Simulation summary

crystal	space group	system	theory	remark	binding energy of interstitial O to the vacancy (positive if they attract, without zero-point energy) [eV]	binding energy of interstitial O to the vacancy (positive if they attract, with zero-point energy) [eV]
Mo1 Si2	I4/mmm, #139	V_Si–O complex, O coordination: 2 Si + 1 Mo	r2SCAN	not checked against measurements	2.09	2.11